{"compound": "wurtzite AlN", "system": "vacancy-Zr pair (V_Al–Zr_Al), charge -1, spin 1/2, about C1 symmetry, nucleus: N with 4 Al at 1.89 to 1.90 Å, 2.89 Å from the atom with the most spin, the higher in isotropic coupling's size of 2 such", "method": "PBEsol on HSE06 geometries", "isotropic ¹⁴N hyperfine coupling a [MHz]": 3.39, "axial ¹⁴N hyperfine coupling b (A∥ = a + 2b) [MHz]": 2.16, "quadrupole coupling eQVzz/h of ¹⁴N [MHz]": -0.04, "net spin on the atom (in its Voronoi cell) [electrons]": 0.040}